Simulation summary

a single Mo adatom on one layer of pseudomorphic Zn on Cu(111) by RPBE (remark: the same calculation in r2SCAN+rVV10 missed its lab check on metal adatoms; functionals disagree on its spin; the added element's arrangement is assumed) -> adatom adsorption energy, E_ads = E(slab+atom) − E(slab) − E(atom) -2.299 eV